Calculated properties

Ag2VO4 (P-1) by HSE06 hybrid DFT => calculated band gap 0.47 eV
Tb4N2Se3 (C2/m) by HSE06 hybrid DFT (remark: 4f levels left out) => calculated band gap 2.18 eV
Cs2AgRhCl6 (P4/mmm) by HSE06 hybrid DFT => calculated band gap 0.00 eV
Ta2HfO7 (P2_1), spin polarisation off by HSE06 hybrid DFT => calculated band gap 5.04 eV
NaHgO (P4/nmm) by HSE06 hybrid DFT => calculated band gap 2.59 eV
LuKPo2 (P6_3/mmc) by HSE06 hybrid DFT => calculated band gap 1.75 eV
BiOF (I4/m) by HSE06 hybrid DFT => calculated band gap 4.18 eV; vs expt.: BiOF (matlockite (PbFCl) type, P4/nmm): band gap 3.6 eV
SnTi2B2 (P-6m2) by r2SCAN meta-GGA => calculated band gap 0.00 eV